According to HSE06 hybrid DFT, interstitial Hf in diamond cubic Si [Fd-3m] (charge 0, spin 1, about C3v symmetry, nucleus: Si with 4 Si at 2.31 to 2.46 Å and 1 Hf at 2.52 Å, 2.52 Å from the atom with the most spin, mean of 3 alike) (remark: the ground state is unsure; sensitive to the k-mesh; the isotropic part lacks core polarization) has a Si-29 contact hyperfine constant of -11.6 MHz and a ²⁹Si dipolar hyperfine coupling T (A∥ = a_iso + 2T) of -1.17 MHz.